Simulation summary

Q: What does DFT-PBEsol give for Hf$_2$GaSi$_2$ (C2/m)?
A: The computed band gap is 0.00 eV.

Task: estimate the vdW-DF3-opt2 result for Cu substituting for Si (next to 8 Mo and 2 Si) in Mo5Si3 (C2/c) (1 in 12) (remark: doubtful: it includes the strain energy of another functional's geometry).
Answer: substitution energy 0.98 eV

Task: estimate the DFT-HSE06 result for a CdHg$_2$Zn$_2$Se$_5$(010) slab (Imm2) (8.3 Å film).
Answer: computed smallest direct gap 1.667 eV

Q: What does DFT-PBEsol give for a La$_2$Al$_2$Ge(100) slab (Cmcm) (4.1 Å film) (remark: doubtful: the cells may differ in a second way, such as a distortion that only some of them made, so their differences needn't come from the stated change)?
A: The surface energy is 1.09 J/m2.

Q: What does DFT-r2SCAN give for the (100) surface of WTiSi2 (Pmn21) (7.9 Å film)?
A: The mean distance to the nearest neighbour is 2.431 Å, the distance between the film's outermost nuclei is 6.044 Å and the shortest distance between two atoms is 2.331 Å.

Task: estimate the DFT (LDA) result for Ag2SiSeTe2 (Cmc21) (remark: doubtful: it includes the strain energy of another functional's geometry).
Answer: formation energy -0.02 eV/atom

Q: What does DFT-r2SCAN give for the Ir$_\text{Al}$ defect (site 2 of 3) in MoAl$_5$ (P6$_3$22) (1 in 40)?
A: The substitution energy is -0.11 eV.

Task: estimate the TM result for an IrInO$_4$(110) slab (I4$_1$md) (9.3 Å film).
Answer: ionization potential 6.10 eV

Task: estimate the DFT-r2SCAN result for a ScVAu$_4$(110) slab (P4/mmm) (9.7 Å film).
Answer: density of states within about 0.2 eV of the Fermi level 0.511 states/eV per atom and largest spin moment on one atom 2.437 μB

Task: estimate the SCAN0 result for In$_7$GaAs$_6$Sb$_2$ (Pm) (remark: doubtful).
Answer: computed widest gap near the Fermi level 0.564 eV and computed gap between filled and empty levels 0.564 eV

Task: estimate the DFT-HSE06 result for Cs2PtI2Br2 (Pmm2).
Answer: shear modulus (Hill average) 4.53 GPa, Young's modulus (Hill average) 11.34 GPa, Poisson's ratio (Hill average) 0.251, longitudinal speed of sound in a polycrystal 1.778 km/s, transverse speed of sound in a polycrystal 1.026 km/s and elastic Debye temperature 93.20 K

Task: estimate the r²SCAN+D3(BJ) result for Se substituting for S in 1T-TiS2 (P-3m1) (1 in 18).
Answer: lattice constant a 3.411 Å, lattice constant c 5.724 Å, mean distance from the doped site to its 3 nearest neighbours 2.547 Å and change in volume per atom 0.899 %